| compound | symmetry | case | functional | remark | result |
|---|---|---|---|---|---|
| Sn6Te3Se2 | C2/m | - | PET-OMAD-S (machine-learned potential) | doubtful: the cell and its end members may not have kept one structure | excess enthalpy over a mechanical mixture of C2/m Sn6Se5 and C2/m Sn6Te5 -7.605 meV/atom |
| Ta2Nb4MoC7 | R-3m | - | r²SCAN+SOC | - | N(E) within ~0.4 eV of EF 0.379 states/eV per atom |
| Nb5IrRh4 | P4/mmm | - | DFT-PBEsol | - | lowest optical-branch frequency at the BZ center (negative for an imaginary mode) 51.19 cm-1 |
| (110) Ti2TaZn surface | P4/mmm | 9.1-Å-thick slab | DFT-PBEsol | doubtful: the cells may differ in a second way, such as a distortion that only some of them made, so their differences needn't come from the stated change | surface energy per unit area 2.13 J/m^2 |
| TaMn2B4 | Immm | (010) surface, 7.8 Å film | DFT (LDA) | - | magnetic moment per atom 0.51 μB/atom |
| (110) Fe2Co2Ni surface | I4mm | 6.9-Å-thick slab | DFT-r2SCAN | - | workfunction 4.40 eV |
| ScRhCu2 | P4/mmm | neutral V(Sc), 32-atom host supercell, chemical potentials taken from the elemental phases | PET-OMAD-S (machine-learned potential) | - | ΔEf 3.31 eV |
| Zr10Ta2AsN11 | P1 | - | optB86b-vdW | - | N(E) within ~0.4 eV of EF 0.343 states/eV per atom |
| Pd13B2 | P-1 | C(B), substituted fraction x = 1/4 | OFR2 | doubtful: it includes the strain energy of another functional's geometry | energy of substitution 1.48 eV |
| Co4Ni | Immm | (001) surface, 18.3 Å film | DFT-r2SCAN | doubtful: it includes the strain energy of another functional's geometry | surface energy per unit area 2.68 J/m^2 |
| SrCu3Si2 | P63/mmc | (10-10) surface, 7.0 Å film | DFT-HSE06 | - | workfunction 4.08 eV |
| Y3GeC | Cmcm | - | DFT-r2SCAN | - | mean atomic volume 22.3 Å^3/atom |
| MgPbBr4 | P2/m | sheet, 2 layers | HISS | - | ionization energy 7.54 eV |
| (100) W8Ru surface | I4/mmm | 9.4-Å-thick slab | DFT-r2SCAN | - | surface energy per unit area 4.21 J/m^2 |
| InBi3SSeTe4 | Cm | - | OFR2 | - | conduction-band effective mass 0.27 m0 |
| (001) K2Pd3Te4 surface | Fmmm | 20.2-Å-thick slab | DFT (LDA) | - | E_vac − E_CBM 3.40 eV |
| RuRh4Al5 | P4/mmm | - | r²SCAN+SOC | - | N(E) within ~0.2 eV of EF 0.215 states/eV per atom |
| La3Se2S | P-3m1 | neutral V(La) (next to 6 Se), 24-atom host supercell, chemical potentials taken from the elemental phases | MACE-MPA-0 (machine-learned potential) | - | ΔEf 1.97 eV |
| HfZrSnSe6 | - | nanosheet | HISS | doubtful | theoretical widest DOS gap near the Fermi level EF 1.137 eV |
| Ti2Ru3Ir3Al4 | Imm2 | Rh(Ir) (next to 6 Al, 4 Ir, 2 Ru and 2 Ti), substituted fraction x = 1/6 | OFR2 | - | N(E) within ~0.4 eV of EF 0.276 states/eV per atom |
| SrPtO3 | R-3 | (11-20) surface, 8.3 Å film | HSEsol+SOC | - | E_vac − E_CBM 3.28 eV |
| Ta6Ru5Rh | - | thin film exposing the (100) face, ~12 Å slab cut parallel to {110} of the tetragonal parent structure, with Co occupying the outermost Ru sites | DFT-HSE06 | - | workfunction 4.18 eV |
| CrPd4 | - | (001) film, about 8 Å thick | DFT-HSE06 | not the ground state | magnetic moment per atom 0.73 μB/atom |
| CaSb2F12 | C2 | - | r²SCAN+D4 | - | conduction-band effective mass 0.85 m0 |